Computed values

We ran r²SCAN on InHg (space group No. 166) (+2.4% biaxial strain in the (0001) plane) (remark: doubtful: the k-mesh, or the interpolation on it, may be too coarse) and found that its E(ε) − E(0) is 2.111 meV/atom and its mean in-plane stress σ<sub>∥</sub> (positive = tensile) is 0.391 GPa.
We ran r²SCAN on W3ReO12 (space group Cm) (at 5 GPa) and found that its atomic volume is 13.5 A^3/atom.
We ran PBE on Cd<sub>2</sub>MnDy<sub>4</sub>Li (space group No. 166) and found that its magnetic moment is 2.74 Bohr magnetons per atom.
When AuScSi (space group No. 187) is calculated with PET-OMat-S (machine-learned potential), the formation energy per atom is -0.75 eV per atom.
We ran PBEsol on a sheet of MnTiCl6 and found that its conduction band minimum below the vacuum level is 5.59 eV.
We ran r²SCAN on Ba<sub>3</sub>B<sub>2</sub>As<sub>4</sub> (space group No. 19) (at 4 GPa) and found that its CBM effective mass is 0.58 m_e.
We ran r²SCAN on lanthanum lutetium oxide (space group No. 156) and found that its computed direct band gap is 4.327 eV. Experimentally, LaLuO3 (perovskite, Pnma) has an optical gap of 5.6 eV.
We ran PBE on NbScSr<sub>4</sub>Se<sub>8</sub> (space group No. 12) and found that its atomic volume is 29.3 A^3/atom.